Simulation summary

GGA-PBEsol run on FeCuN (P4/nmm) finished: density = 7.700 g/cm³, mean distance to the nearest neighbour = 1.945 Å, lattice constant a = 2.737 Å, lattice constant c = 7.681 Å, mean distance from the N site to its 4 nearest neighbours = 1.942 Å
GGA-PBEsol run on NdNi4Ag (F-43m) finished: density = 9.771 g/cm³, mean distance to the nearest neighbour = 2.576 Å
r²SCAN run on RuCu (P4mm) finished: density = 10.77 g/cm³, mean distance to the nearest neighbour = 2.552 Å, lattice constant a = 2.664 Å, lattice constant c = 10.73 Å, mean distance from the Ru site to its 12 nearest neighbours = 2.627 Å
HSE06 run on orthorhombic Bi2BaS4 (Cmcm, No. 63) finished: density = 5.924 g/cm³, mean distance to the nearest neighbour = 2.806 Å, lattice constant a = 4.101 Å, lattice constant b = 13.50 Å, lattice constant c = 13.84 Å, mean distance from the Ba site to its 6 nearest neighbours = 3.180 Å
r²SCAN run on trigonal PtSrSeO6 (P312, No. 149) finished: density = 6.351 g/cm³, mean distance to the nearest neighbour = 1.917 Å, lattice constant a = 5.065 Å, lattice constant c = 5.387 Å, mean distance from the Se site to its 6 nearest neighbours = 1.821 Å
HSE06 run on SbGaO3 (Pcca) finished: density = 5.899 g/cm³, mean distance to the nearest neighbour = 1.891 Å, lattice constant a = 5.351 Å, lattice constant b = 5.031 Å, lattice constant c = 10.02 Å, mean distance from Sb to its 6 nearest neighbours = 2.336 Å
r²SCAN run on MgAu2Se4 (I41/a) finished: density = 7.793 g/cm³, mean distance to the nearest neighbour = 2.520 Å, lattice constant a = 7.019 Å, lattice constant c = 12.70 Å, mean distance from the Se site to its 3 nearest neighbours = 2.586 Å
r²SCAN run on Mg6TiO8 (Fm-3m) finished: density = 3.570 g/cm³, mean distance to the nearest neighbour = 2.035 Å, lattice constant a = 8.427 Å, mean distance from the Ti site to its 6 nearest neighbours = 1.954 Å
HSE06 run on monoclinic Sn4PbO9 (C2, No. 5) finished: density = 6.227 g/cm³, mean distance to the nearest neighbour = 1.988 Å, lattice constant a = 7.904 Å, lattice constant b = 11.73 Å, lattice constant c = 5.315 Å, β of the conventional cell = 116.6 °
r²SCAN run on trigonal Al6As5N (P31m, No. 157) finished: density = 3.786 g/cm³, mean distance to the nearest neighbour = 2.223 Å, lattice constant a = 6.658 Å, lattice constant c = 6.289 Å, mean distance from N to its 4 nearest neighbours = 1.959 Å, mean distance from As to its 4 nearest neighbours = 2.452 Å
r²SCAN run on monoclinic Pb2SrSiCl2 (C2/m, No. 12) finished: density = 5.178 g/cm³, mean distance to the nearest neighbour = 2.845 Å, mean distance from Sr to its 6 nearest neighbours = 3.023 Å, mean distance from Pb to its 6 nearest neighbours = 3.256 Å
GGA-PBEsol run on cubic AlLa3C (Pm-3m, No. 221) finished: density = 5.598 g/cm³, mean distance to the nearest neighbour = 2.779 Å, lattice constant a = 5.132 Å, mean distance from the La site to its 2 nearest neighbours = 2.566 Å
r²SCAN run on rhombohedral Bi5Ga2In3 (R3m, No. 160) finished: density = 7.059 g/cm³, mean distance to the nearest neighbour = 2.831 Å, lattice constant a = 4.667 Å, lattice constant c = 57.21 Å, mean distance from the Bi site to its 4 nearest neighbours = 2.860 Å
r²SCAN run on InYSn2 (P4/mmm) finished: density = 7.190 g/cm³, mean distance to the nearest neighbour = 3.294 Å, lattice constant a = 4.695 Å, lattice constant c = 4.622 Å, mean distance from the In site to its 12 nearest neighbours = 3.303 Å
r²SCAN run on trigonal Bi2Ga4AsSb (P3m1, No. 156) finished: density = 6.430 g/cm³, mean distance to the nearest neighbour = 2.618 Å, lattice constant a = 4.322 Å, lattice constant c = 14.27 Å, mean distance from the Bi site to its 4 nearest neighbours = 2.705 Å
r²SCAN run on MgLi2SbS4 (I-42m) finished: density = 2.620 g/cm³, mean distance to the nearest neighbour = 2.448 Å, lattice constant a = 5.631 Å, lattice constant c = 11.52 Å, mean distance from the Li site to its 4 nearest neighbours = 2.439 Å
r²SCAN run on orthorhombic Mg2BeO3 (Imm2, No. 44) finished: density = 2.917 g/cm³, mean distance to the nearest neighbour = 1.767 Å, lattice constant a = 3.040 Å, lattice constant b = 9.155 Å, lattice constant c = 4.321 Å, mean distance from the Mg site to its 4 nearest neighbours = 1.955 Å
r²SCAN run on rhombohedral CGe2Si7 (R3m, No. 160) finished: density = 3.143 g/cm³, mean distance to the nearest neighbour = 2.252 Å, lattice constant a = 3.743 Å, lattice constant c = 46.22 Å, mean distance from the C site to its 4 nearest neighbours = 2.176 Å
r²SCAN run on triclinic CdRbSbBr3Cl3 (P1, No. 1) finished: density = 3.477 g/cm³, mean distance to the nearest neighbour = 2.762 Å, lattice constant a = 7.029 Å, lattice constant b = 7.063 Å, lattice constant c = 7.364 Å, mean distance from Cl to its 2 nearest neighbours = 2.663 Å
r²SCAN run on tetragonal Ga2HfMg (P4/mmm, No. 123) finished: density = 8.165 g/cm³, mean distance to the nearest neighbour = 2.883 Å, lattice constant a = 4.195 Å, lattice constant c = 3.955 Å, mean distance from the Hf site to its 12 nearest neighbours = 2.911 Å
GGA-PBEsol run on Ba2SbZnN (P4/mmm) finished: density = 5.753 g/cm³, mean distance to the nearest neighbour = 2.718 Å, lattice constant a = 5.523 Å, lattice constant c = 4.503 Å, mean distance from the Sb site to its 2 nearest neighbours = 2.251 Å
r²SCAN run on rhombohedral palladium monogermanide (PdGe) (R-3m, No. 166) finished: density = 8.505 g/cm³, mean distance to the nearest neighbour = 2.487 Å, lattice constant a = 4.053 Å, lattice constant c = 14.74 Å, mean distance from the Pd site to its 7 nearest neighbours = 2.626 Å
r²SCAN run on rhombohedral Al4Cu2Rh (R-3m, No. 166) finished: density = 5.616 g/cm³, mean distance to the nearest neighbour = 2.476 Å, lattice constant a = 4.164 Å, lattice constant c = 19.96 Å, mean distance from the Cu site to its 11 nearest neighbours = 2.638 Å
GGA-PBEsol run on rhombohedral Sn2Ge5Pb (R3m, No. 160) finished: density = 5.999 g/cm³, mean distance to the nearest neighbour = 2.564 Å, lattice constant a = 4.270 Å, lattice constant c = 42.48 Å, mean distance from the Pb site to its 4 nearest neighbours = 2.723 Å